DFT results

## LaHfAu2Ga2 (space group P-6m2)
r2SCAN results
lattice constant a: 4.455 Å
lattice constant c: 7.284 Å
density: 11.28 g/cm³
mean distance to the nearest neighbour: 2.761 Å
shortest distance between two atoms: 2.574 Å

## Y-Pd-Ga compound YPd₆Ga₄ (space group P-6m2)
r2SCAN results
lattice constant a: 7.312 Å
lattice constant c: 3.849 Å

## wurtzite indium monophosphide, Mo-on-In substitution, on 1 of 18 sublattice sites
r2SCAN results
lattice constant a: 4.155 Å
lattice constant c: 6.823 Å
mean distance from the doped site to its 4 nearest neighbours: 2.373 Å
change in volume per atom: -0.969 %

## titanium gold carbide (Ti₂Au₂C) (space group R-3m)
r2SCAN results
lattice constant a: 3.076 Å
lattice constant c: 26.89 Å
density: 11.34 g/cm³
mean distance to the nearest neighbour: 2.386 Å
shortest distance between two atoms: 2.108 Å

## Ca-La-Zn compound Ca₃LaZn₈ (space group P3)
r2SCAN results
lattice constant a: 5.605 Å
lattice constant c: 8.772 Å

## Mn-Ni-Zn compound MnNiZn₆ (space group P4/mmm), Co-on-Ni substitution, on 1 of 4 sublattice sites
r2SCAN results
lattice constant a: 5.340 Å
lattice constant c: 3.705 Å
mean distance from the doped site to its 12 nearest neighbours: 2.645 Å
change in volume per atom: 0.251 %

## PtNi2Cu3Al6 (space group I4mm), In substituting for Al (next to 6 Al, 2 Cu, 4 Ni and 2 Pt), 16.7% In
PBEsol results
lattice constant a: 4.213 Å
lattice constant c: 18.02 Å
mean distance from the doped site to its 14 nearest neighbours: 2.825 Å
change in volume per atom: 4.647 %

## Sc-Co-Al compound ScCo₄Al₈ (space group Immm), Hg-on-Al substitution (next to 5 Al, 4 Co and 1 Sc), on 1 of 16 sublattice sites
r2SCAN results
lattice constant a: 5.053 Å
lattice constant b: 8.386 Å
lattice constant c: 8.462 Å
mean distance from the doped site to its 10 nearest neighbours: 2.728 Å
change in volume per atom: 1.624 %